compound & space group & system & theory & remark & result \\
\hline
α-cristobalite SiO2(101) with 4.9 Q3 silanols (single Si-OH) per nm² & - & reaction O-SiHCl2* + O3 → O-SiCl2(OOOH)* (oxidant's insertion; following O-H* + SiHCl3 → O-SiHCl2* + HCl; the grafted Si is bonded to one O of the surface), A = 1.63 nm² per surface cell & transition-state theory on r2SCAN+rVV10 & not checked against measurements; one determinant describes ozone poorly & base-10 logarithm of the rate constant (s⁻¹) at 300 °C, with the adsorbed state as the initial state 8.9; base-10 logarithm of the rate constant (s⁻¹) at 400 °C, with the adsorbed state as the initial state 9.4 \\
atomic I on MeCp/Ir(111) (1.9 MeCp per nm²) & - & in-plane cell area 1.61 nm² & r2SCAN+rVV10//rev-vdW-DF2 & the same calculation in rev-vdW-DF2 missed its lab check on clean surfaces; the clean surface's cell may differ in width & E_ads − E_ads(clean surface), positive if weaker 0.22 eV \\
Ge(111), with one F on each top Ge atom & - & etch step (*Ge)GeF3 + H2O(g) → *GeH + GeF3(OH)(g) (H2O breaking the last Ge-Ge back bond; once the site has reacted with 2 F2), 1.25 nm² cell & r2SCAN+rVV10 & an adsorbed atom starts beneath the surface; other bonds change too & change in zero-point energy from the adsorbed reactant to the transition state -0.18 eV; ΔZPE (separated reactants → TS) -0.05 eV \\
V atom inserted into amorphous Ru50Zr50 & - & initially placed in the largest voids and relaxed, averaged over sites & PBEsol on r2SCAN geometries & not checked against measurements; a learned potential made the glass; some hops end in hardly any well & E_sol at the saddle point of the easiest hop, referenced to bulk V 1.41 eV \\
a-Ga2O3 & - & H atom (of a hydroxyl; nearest O at 0.968 and 2.21 Å; its O has Ga at 1.91 Å (which has 5 O), Ga at 1.98 Å (6 O)) at interstitial H (charge -1; as a hydroxyl; nearest metals Ga at 2.4 Å, Ga at 2.6 Å, Ga at 2.8 Å, Ga at 2.8 Å and Ga at 2.9 Å) & r²SCAN & such values missed their lab check, which had only other elements; a learned potential made the glass; metals trap two of the electrons & ²H quadrupole coupling C_Q (eQV_zz/h) 0.287 MHz; EFG tensor asymmetry 0.04 \\
monoclinic HfO2 with a fluorinated (001) face carrying bridging fluorine at an areal density of 7.6 nm⁻² & - & C atom (bonded to O and 2 C; one of 2 alike) of intact adsorbed acetylacetone (enol), 0.95 nm⁻² coverage & HSE06 ΔSCF on r2SCAN+rVV10 geometries & its lab check passed, but had no case like this; one of several forms of this termination; the surface is metastable, as it has a lower form; less sure, as electrons probably drifted into a level that the hole pulls down & C 1s BE (vs. E_vac of the adsorbate-free surface, one-point calibration to experiment) 293.72 eV \\
the reaction SiH4* → SiH3* + H* on Si-terminated tetragonal MoSi2(112) precovered with 6.5 Br per nm² & - & 1.24 nm² cell & harmonic transition-state theory on rev-vdW-DF2 & this method missed its lab check on clean surfaces' barriers; the surface itself rearranges; the layer rearranges into a higher form than its reference, and a lower one may exist; the layer has a lower arrangement that the search missed & log10 of the reverse rate coefficient in s⁻¹ per surface site at 300 °C, for unit coverages of the reacting species 7.1 \\
the transition state of the gas-phase oxidative addition Cu(hfac) + CH3CH2I → Cu(C2H5)(hfac)I & - & singlet path; hfac: hexafluoroacetylacetonate & ωB97X-D3(BJ) & - & length of the C-I bond being cleaved 2.50 Å; C–I Mayer BO (bond being broken) 0.58; r_Cu–C (forming bond) 2.11 Å; Mayer bond order of the forming Cu-C bond 0.48; r_Cu–I (forming bond) 2.41 Å; Mayer bond order of the forming Cu-I bond 0.74 \\
indium gallium oxide (amorphous, 1 In per 2 Ga) & - & O atom (bonded to 3 Ga; 3.09 Å from the defect) at interstitial H (charge +1; as a hydroxyl; nearest metals Ga at 2.3 Å, Ga at 2.5 Å, Ga at 2.6 Å, In at 2.8 Å and In at 2.9 Å) & LAK on r2SCAN geometries & such values missed their lab check; a learned potential made the glass & NQCC C_Q for ¹⁷O 4.99 MHz \\
surface reaction CH3CH(CH3)OH_ads → CH3CH(CH3)O_ads + H_ads on Ru(0001) with 5.9 × 10¹⁴ cm⁻² of preadsorbed Cl & - & in-plane cell area 1.02 nm² & harmonic transition-state theory on rev-vdW-DF2 & this method missed its lab check on clean surfaces' barriers; may be too fast, as any rise to the separated fragments isn't counted & log10 of the forward rate constant in s⁻¹ at 200 °C 4.3; log10 of the forward rate constant in s⁻¹ at 300 °C 5.8; log10 of the forward rate constant in s⁻¹ at 400 °C 6.9 \\
GaInO4Zn & #10 & Sn incorporated on the In sublattice complexed with interstitial O (Sn_In–O_i), ordered-cation cell, In site, coordination number 6 (O), d_avg = 2.19 Å, M = 1 μB (q = 0), M = 0 μB (q = -1) & HISS & one charge is never the lowest (negative U); it has rearranged away from the named sites; the pair isn't bound at some charges; the carrier changes its orbital on the way; one vibration describes it poorly; such barriers missed their lab check, and real ones can be far lower & Eb,n (classical, CC diagram, q = 0 before capture) 0.41 eV \\
InP & F-43m & recoiling In atom, bonded to 4 P, 144-atom cell at 0 K, kicked along [-1 -0.72 0.65], 11° from pointing at a bonded neighbour, on a line that passes 0.5 Å from the P atom 2.5 Å ahead & r2SCAN molecular dynamics & not checked against measurements & displacement threshold Td for residual damage of any type 16.4 eV; threshold displacement energy for Frenkel pair formation (not necessarily involving the struck atom) 16.4 eV \\
indium zinc oxide (amorphous, 1 In per 5 Zn) & - & O atom (neighbours Zn at 1.97 Å (which has 4 O), Zn at 1.99 Å (4 O), Zn at 2.01 Å (4 O), Zn at 2.03 Å (4 O)), quenched, defect-free, sample ID 3, 1 eV broadening applied, energy calibrant: measured ZnO peak & r2SCAN with a full core hole & not checked against measurements; a learned potential made the glass & σ_peak (O K-edge absorption, 1st of 2 peaks) 0.91 Mb; cross section at the 2nd of 2 maxima in the O K-edge NEXAFS 1.49 Mb \\
initially bare W(110), then modified (added H: 3.5 per nm²) & - & recoil ejection of W from the surface, kick along the outward normal to the W atom, which has 10 W-W and 1 W-H bonds to the surface and lies 1.06 Å below the highest atom, 0.85 nm² cell at 0 K & r²SCAN & this method missed its lab check on differences between elements' cohesive energies; the free atom's calculated spin isn't the real one's & vertical dissociation energy for removing a neutral tungsten atom at fixed geometry 10.06 eV \\
Cl diffusion along the Rh(111)/N-terminated TiN(111) coincidence interface & - & near-coincidence 16:13 cell, rotated through 13.9°, TiN layer under -0.4% and -0.4% in-plane strain & r²SCAN & this method missed its lab check; an idealized interface & activation energy for diffusion along [-101] (including any defect formation energy) 1.81 eV; activation energy for diffusion along [1-21] (including any defect formation energy) 1.81 eV; minimum activation energy over directions, referenced to bulk diffusion -0.92 eV; lowest grain-boundary diffusion activation energy relative to bulk, including the segregation energy -2.44 eV \\
monoclinic ZrO2 & P21/c & Sc on Zr's site next to a vacancy of O, charge +2, spin 1/2, on the O site with 3 Zr at a mean 2.09 Å, about C1 symmetry, nucleus: Zr with 7 O at 2.03 to 2.27 Å, 2.22 Å from the atom with the most spin & r2SCAN on HSE06 geometries & the isotropic part is numerically unsure by about 3 MHz; the isotropic part lacks core polarization; in a test radical the isotropic part was over 25% off the all-electron value & ⁹¹Zr Fermi contact term A_iso 5.88 MHz \\
TeZn & #216 & Bi incorporated on the Te sublattice (Bi_Te) & r2SCAN+rVV10 with HSE06 band edges & such peaks were too low in GaN; this method missed its lab check on levels & PL peak position for radiative electron capture by the 0 charge state 1.50 eV \\
romarchite (OSn) & - & W interstitial (W_i) & DD-RSH-CAM & an unsure finite-size correction; a lower state may be missing; spin-orbit coupling matters here, and is left out; less sure for a partly filled d or f shell; the host's gap may be too wide; this method missed its lab check & (0/+1) level relative to the valence band maximum 0.53 eV \\
alpha-Al2O3 & #167 & Ga incorporated on the Al sublattice complexed with Mg incorporated on the Al sublattice (Ga_Al–Mg_Al), charge +1, spin 1, about C1 symmetry, nucleus: O with 3 Al at 1.83 to 1.92 Å and 1 Mg at 1.96 Å, 4.24 Å from the atom with the most spin & HSE & - & smallest-magnitude principal value of the ¹⁷O hyperfine tensor 2.17 MHz; oxygen-17 hyperfine interaction tensor eigenvalue with the middle absolute value 2.26 MHz; largest-magnitude principal value of the ¹⁷O hyperfine tensor -20.7 MHz; core-polarisation term of the isotropic ¹⁷O HFCC 6.21 MHz \\
reaction Al(N(CH3)3)* → Al* + N(CH3)3* on Rh(111) precovered with 9.9 AlCl per nm² & - & in-plane cell area 1.01 nm² & r2SCAN+rVV10//rev-vdW-DF2 & this method puts whole depositions too far uphill; the surface itself rearranges; the layer rearranges into a higher form than its reference, and a lower one may exist; an adsorbed state may be short-lived; the slab's lower magnetic state isn't used & reaction energy at infinite separation of the adsorbed species -0.51 eV \\
rutile O2Sn & #136 & In incorporated on the Sn sublattice complexed with N incorporated on the O sublattice (In_Sn–N_O), charge +3, spin 1/2, about C1 symmetry, nucleus: O with 1 N at 1.34 Å and 2 Sn at 2.16 to 2.35 Å, 1.34 Å from the atom with the most spin & PBEsol on HSE06 geometries & - & isotropic ¹⁷O HFCC -11.5 MHz; anisotropic ¹⁷O hyperfine coupling constant b (A∥ = a + 2b) -36.0 MHz; ¹⁷O quadrupolar coupling constant CQ -10.5 MHz; spin density integrated over the atom's Voronoi cell 0.214 electrons \\
(0001)-oriented SiC (4H polytype) with one hydrogen atom bonded to each uppermost silicon atom & - & band of the bend of SiH bonded to three C (10 modes per cell) at the reacting site before the step Si-H* + Hf(NMe2)4 → Si-Hf(NMe2)3* + HNMe2, in-plane cell area of 1.0 nm² & GGA-PBEsol & - & intensity-weighted mean harmonic frequency 733 cm-1 \\
MoN & #62 & F diffusing interstitially, highest saddle point for 3D diffusion, F coordinated by 3 N and 4 Mo, host N displaced from lattice sites & r²SCAN & rough, from a coarse k-mesh & defect relaxation volume 13.2 Å^3 \\
NiSi2 & Fm-3m & fluorite-type structure, in shear on (001) along [110], other stresses relaxed & r²SCAN & past the peak, where the crystal may have given way; past the first instability in r2SCAN & energy increase ΔE relative to the unsheared crystal at 40.2% shear strain 397.6 meV atom⁻¹ \\
gaseous SiCl2(OEt) & - & name: dichloro(ethoxo)silicon & binary-encounter-Bethe (BEB) theory on G0W0 levels//ωB97X-D3(BJ) & not checked against measurements & total cross section for ionization by electron impact at 70 eV 16.9 Å²; total cross section for ionization by electron impact at 100 eV 16.4 Å²; total cross section for ionization by electron impact at 200 eV 12.9 Å²; total cross section for ionization by electron impact at 500 eV 7.49 Å²; total cross section for ionization by electron impact at 1000 eV 4.52 Å² \\
aniline adsorbed on bare rutile GeO2(110) & - & non-dissociative adsorption, θ = 0.93 nm⁻² & ωB97M-V//r2SCAN+rVV10 & depends on the slab's thickness & Ead (negative values indicate attraction to the surface) -2.34 eV \\
diamond cubic Si & Fd-3m & Au on Si's site next to S on Si's site, charge 0, spin 1/2, about Cs symmetry, nucleus: Si with 4 Si at 2.36 to 2.37 Å, 5.91 Å from the atom with the most spin, mean of 2 alike & r2SCAN on HSE06 geometries & the isotropic part lacks core polarization & Fermi-contact hyperfine coupling a for silicon-29 -36.5 MHz; anisotropic ²⁹Si hyperfine constant b (A∥ = a + 2b) -4.48 MHz \\
zirconium at the Σ5 (001) twist grain boundary in body-centered cubic molybdenum & - & area per solute atom of 0.99 nm² & r²SCAN & only its sign was checked against measurements & Rice-Wang ΔW_sep per solute, most favorable free-surface site on either side of the fracture (< 0 embrittling) -0.58 eV; change in the Griffith work of interfacial separation due to the solute (most stable site on either fracture surface) -0.09 J/m2 \\
(Mg, Zr)-codoped wurtzite AlN (25% and 25% of cation sites, respectively) with alternating doped and undoped basal planes & - & no external stress, supercell composition Al24Mg12Zr12N48, one polar domain & r²SCAN & not checked against measurements & piezoelectric coefficient e33 1.97 C/m²; piezoelectric coefficient e31 -0.51 C/m²; piezoelectric coefficient e15 -0.39 C/m²; thin-film piezoelectric stress constant e31,f (clamped) -1.64 C/m² \\
HfF4(100) with an extra HfF4 formula unit & - & reaction Hf(C2H5)4* → Hf(C2H5)4(g) at the added Hf atom (originally bonded to 6 F), surface area of 1.52 nm² per cell & ωB97M-V//r2SCAN+rVV10 & not checked against measurements & desorption energy of the etching product 1.48 eV \\
Au6 cluster adsorbed on monolayer MoTe2 & - & most stable isomer not lying flat on the surface & r2SCAN+rVV10 & - & shortest Au-Au distance in the cluster 2.67 Å; d_min to surface Te 2.67 Å; cluster net charge from Bader analysis -0.63 e; cluster net spin magnetic moment from Hirshfeld analysis 0.0 μB; E_adh, frozen free-cluster reference (positive = bound) 3.67 eV \\
rhombohedral BaO3Ti & - & P interstitial (P_i), using elemental reference phases for the atomic chemical potentials & r2SCAN with HSE06 band edges & a lower state may be missing; not checked against measurements & defect formation energy at mid-gap 1.16 eV; equilibrium charge state for a mid-gap Fermi level 3 e \\